Task: estimate the HSE06 result for Mn2Rh3Sb (P-3m1).
Answer: magnetization M 1.68 μ_B/atom

Q: What does LDA+U give for Ba2MnO3 (P-3m1, no. 164) (pressure: 16 GPa)?
A: The magnetization M is 0.83 μ_B/atom.

Task: estimate the HSE06 result for PVO4 (Cmcm, no. 63).
Answer: magnetization M 0.33 μ_B/atom

Q: What does LDA give for Fe3As (Pm-3n)?
A: The magnetization M is 1.67 μ_B/atom.

Task: estimate the PBEsol result for Pd3Co2In2 (C2/m, no. 12).
Answer: magnetization M 0.45 μ_B/atom

Task: estimate the LDA result for CsCl-type UAs.
Answer: magnetization M 1.16 μ_B/atom

Task: estimate the r2SCAN result for MnFeCo2Pd6 (P21/m).
Answer: magnetization M 1.34 μ_B/atom

Q: What does PBEsol give for Ba2Cu2MnO2Se2 (I4/mmm, no. 139)?
A: The magnetization M is 0.47 μ_B/atom.

Q: What does GAM give for CoNi6Sb (P4/mmm) (+1% biaxial strain in the (110) plane, other dimensions held)?
A: The magnetization M is 0.56 μ_B/atom.

Q: What does PBEsol give for Mo2WIn3O12 (C2/m, no. 12)?
A: The magnetization M is 0.06 μ_B/atom.

Task: estimate the r2SCAN+rVV10 result for NbVS2Se2 (P-3m1, no. 164) (ferromagnetic order).
Answer: magnetization M 0.20 μ_B/atom

Q: What does LDA give for BaCrF6 (R-3m, no. 166) (AFM stacking of FM (10-11) layers)?
A: The magnetization M is 0.00 μ_B/atom.

Q: What does PBEsol+SOC give for Pd3FePt4 (P4/mmm, no. 123) (fixed Mn3FePt4 cell)?
A: The magnetization M is 0.47 μ_B/atom.

Task: estimate the PBEsol result for Cr5Ge3C (P63/mcm) (-2.4% uniaxial strain along [0001]).
Answer: magnetization M 0.32 μ_B/atom

Task: estimate the HSE06 result for CuGa4MnSe8 (R3m, no. 160) (+4.5% equibiaxial strain in (0001), other strain components zero).
Answer: magnetization M 0.28 μ_B/atom

Q: What does PBEsol give for Hf2CoPd3Ge3 (Amm2, no. 38) (fixed Ti2CoPd3Ge3 cell)?
A: The magnetization M is 0.12 μ_B/atom.

Task: estimate the vdW-DF-C09 result for RbIrBiO6 (P312).
Answer: magnetization M 0.11 μ_B/atom

Task: estimate the r2SCAN result for Ru4IrRhSi2 (P-4m2) (on the lattice of Fe4IrRhSi2).
Answer: magnetization M 0.70 μ_B/atom

Q: What does r2SCAN give for NiPO4 (I41/a, no. 88) (pressure: 6 GPa)?
A: The magnetization M is 0.50 μ_B/atom.

Task: estimate the PBEsol result for Fe6Co2MnNi (P4mm) (P4mm order with 0% unlike pairs).
Answer: magnetization M 1.99 μ_B/atom

Q: What does r2SCAN give for Mn2Ru5RhGa4 (Cm, no. 8) (remark: not the ground state)?
A: The magnetization M is 0.48 μ_B/atom.

Q: What does N12 give for GdSb2O4Cl (P4/mmm, no. 123)?
A: The magnetization M is 0.88 μ_B/atom.

Q: What does PBE0 give for MnNiV2O7 (C2, no. 5) (remark: not the ground state)?
A: The magnetization M is 0.64 μ_B/atom.

Task: estimate the BEEF-vdW result for TbPtBi (F-43m, no. 216).
Answer: magnetization M 1.96 μ_B/atom